r²SCAN+U gives α-vanadium oxysulfate a modulus of rigidity (G) of 48 GPa and a modulus of elasticity of 112 GPa.
DFT-r2SCAN predicts that GaAl₂C (space group P3m1) has a modulus of rigidity (G) of 37 GPa and a modulus of elasticity of 96 GPa.
DFT-r2SCAN gives Al₄SiS₈ (space group I4̄m2) a modulus of rigidity (G) of 25.4 GPa and a modulus of elasticity of 63.4 GPa.
DFT-r2SCAN gives Ti7N (space group R-3) a modulus of rigidity (G) of 43 GPa and a modulus of elasticity of 116 GPa.